DFT results

Formula; Symmetry; System; Theory; Remark; Result
Bi4GeS8; F-43m, no. 216; -; r²SCAN; -; "flatness of the equilibrium shape 1; elongation of the equilibrium shape 1; formation energy of a 5 nm particle -0.344 eV per atom"
WTa27ZnSi8N40; R3m, no. 160; -; r²SCAN; with most of the surface rearranged; "flatness of the equilibrium shape 16.55; share of the equilibrium shape on its main form of face 90 %; sphericity of the equilibrium shape 0.33"
Ga25K9As20; P-43m, no. 215; -; r²SCAN+rVV10; with most of the surface rearranged; "flatness of the equilibrium shape 1; elongation of the equilibrium shape 1; formation energy of a 5 nm particle -0.310 eV per atom"
Sc5Zr11HgB30Bi; P3m1; -; r²SCAN; -; "flatness of the equilibrium shape 9.73; share of the equilibrium shape on its main form of face 84 %; mean surface energy of the equilibrium shape 0.76 J/m²"
Al11Rb3O18; C2/m, no. 12; -; r²SCAN+rVV10; -; "flatness of the equilibrium shape 3.53; share of the equilibrium shape on its main form of face 65 %; mean surface energy of the equilibrium shape 0.70 J/m²; formation energy of a 5 nm particle -3.027 eV per atom; sphericity of the equilibrium shape 0.66"
Bi2IrO6; P42/mnm; -; r²SCAN; -; "flatness of the equilibrium shape 1; share of the equilibrium shape on its main form of face 51 %; mean surface energy of the equilibrium shape 0.51 J/m²; share of the equilibrium shape on {001} 5 %"
RbKPdTeO5; P21/m; -; r²SCAN; with most of the surface rearranged; "flatness of the equilibrium shape 1.27; share of the equilibrium shape on its main form of face 42 %; mean surface energy of the equilibrium shape 0.57 J/m²; formation energy of a 5 nm particle -1.249 eV per atom"
RbKCuVSe4; C2/c; -; r²SCAN+rVV10; -; "flatness of the equilibrium shape 1.19; share of the equilibrium shape on its main form of face 40 %; mean surface energy of the equilibrium shape 0.30 J/m²; formation energy of a 5 nm particle -0.979 eV per atom; sphericity of the equilibrium shape 0.81"
GaInCs2F6; P1, no. 1; -; r²SCAN; -; "flatness of the equilibrium shape 1.06; share of the equilibrium shape on its main form of face 17 %; sphericity of the equilibrium shape 0.91"
W3HfMgO12; P213, no. 198; -; r²SCAN; with most of the surface rearranged; "flatness of the equilibrium shape 1; elongation of the equilibrium shape 1; sphericity of the equilibrium shape 0.95"
W3In2O12; P213, no. 198; -; r²SCAN; with most of the surface rearranged; "flatness of the equilibrium shape 1; elongation of the equilibrium shape 1"
CsAsS6; Pmn21, no. 31; face: (1 1 3); r²SCAN+rVV10; -; "flatness of the equilibrium shape 1.01; share of the equilibrium shape on {113} 0.0 %"
Nb12Ta6LiC15S6; P-31m, no. 162; -; r²SCAN; -; "flatness of the equilibrium shape 6.45; formation energy of a 5 nm particle -0.740 eV per atom; sphericity of the equilibrium shape 0.53"
Cs2(S7O22)(SO3); P1; -; r²SCAN+rVV10; -; flatness of the equilibrium shape 1.35
In2SiF6; Fm-3m, no. 225; -; r²SCAN; -; "flatness of the equilibrium shape 1; elongation of the equilibrium shape 1"
wurtzite MgTe; -; -; r²SCAN+rVV10; -; "flatness of the equilibrium shape 1; mean surface energy of the equilibrium shape 0.49 J/m²; formation energy of a 5 nm particle -0.898 eV per atom"